{"compound": "gas-phase dissociation MoCl(NMe2) → Mo(NMe2) + Cl", "method": "ωB97M-V//ωB97X-D3(BJ)", "remark": "not checked against measurements", "bond dissociation energy at 0 K [eV]": 4.59}
{"compound": "reaction TaO(OH)2(g) → TaO(OH)(g) + OH(g)", "method": "r2SCAN-D4//ωB97X-D3(BJ)", "remark": "not checked against measurements", "bond dissociation energy at 0 K [eV]": 5.59}
{"compound": "reaction OAc(g) → CO2(g) + CH3(g)", "system": "parent molecule: the neutral radical of the acetato ligand", "method": "PBE0-D3(BJ)//ωB97X-D3(BJ)", "remark": "not checked against measurements", "bond dissociation energy at 0 K [eV]": -0.44}
{"compound": "ZrH2 → ZrH + H (gas phase)", "method": "PBE0-D3(BJ)//ωB97X-D3(BJ)", "remark": "not checked against measurements; a ground state's spin is unsure", "bond dissociation energy at 0 K [eV]": 2.86}
{"compound": "gas-phase dissociation SiEt → Si + C2H5", "method": "B2GP-PLYP-D3(BJ)//ωB97X-D3(BJ)", "remark": "not checked against measurements", "bond dissociation energy at 0 K [eV]": 2.73}
{"compound": "gas-phase dissociation ZrCl2(NEtMe) → ZrCl2 + NEtMe", "method": "PBE0-D3(BJ)//ωB97X-D3(BJ)", "remark": "not checked against measurements", "bond dissociation energy at 0 K [eV]": 4.00}
{"compound": "reaction V(SH)2(g) → V(SH)(g) + SH(g)", "method": "r2SCAN-D4//ωB97X-D3(BJ)", "remark": "not checked against measurements", "bond dissociation energy at 0 K [eV]": 3.33}
{"compound": "the gas-phase dissociation Cu(acac)(NH3) → Cu(NH3) + acac", "system": "acac: acetylacetonato", "method": "ωB97M-V//ωB97X-D3(BJ)", "remark": "not checked against measurements", "bond dissociation energy at 0 K [eV]": 4.05}
{"compound": "gas-phase dissociation InF3(SMe2) → InF2(SMe2) + F", "method": "B2GP-PLYP-D3(BJ)//ωB97X-D3(BJ)", "remark": "not checked against measurements", "bond dissociation energy at 0 K [eV]": 4.68}
{"compound": "reaction InCl(OH)(g) → InCl(g) + OH(g)", "method": "PBE0-D3(BJ)//ωB97X-D3(BJ)", "remark": "not checked against measurements", "bond dissociation energy at 0 K [eV]": 1.60}
{"compound": "the gas-phase dissociation SiH2(OH2) → SiH(OH2) + H", "method": "PBE0-D3(BJ)//ωB97X-D3(BJ)", "remark": "not checked against measurements", "bond dissociation energy at 0 K [eV]": 3.13}
{"compound": "CuHF → CuH + F (gas phase)", "method": "CCSD(T)//ωB97X-D3(BJ)", "remark": "not checked against measurements", "bond dissociation energy at 0 K [eV]": 3.32}